First-principles data

vdW-DF gives MoAg (space group Pmma) an E$_{form}$ of 0.5 eV/atom.